Compound  Case  Functional  Minimum Sb–Te interatomic distance in charge state +1 [Å]  Distance of the Sb atom from the lattice site, charge +1 [Å]
rhombohedral dibismuth tritelluride  Sb-on-Te substitution (Sb_Te), 6c site, 3 Bi and 2 Te neighbors at an average distance of 3.36 Å  hybrid DFT (HSE06)  2.81  0.59